Simulation summary

CaNiGeH [P4/nmm] / DFT (r2SCAN) / 300 K resistivity of 8-nm-wide square nanowires calculated with the r²SCAN functional: 27.6 μΩ·cm